DFT results

Q: What does r2SCAN+rVV10 give for AgCuSnTe3 [#11]?
A: The average Bader volume per Ag atom is 20.1 Å^3, the average Bader volume per Cu atom is 14.1 Å^3, the average Bader volume per Sn atom is 23.2 Å^3 and the average Bader volume per Te atom is 33.0 Å^3.

Q: What does r2SCAN meta-GGA give for Hf2Nb2C3 [C2/m]?
A: The average Bader volume per Hf atom is 12.6 Å^3, the average Bader volume per Nb atom is 15.2 Å^3 and the average Bader volume per C atom is 12.8 Å^3.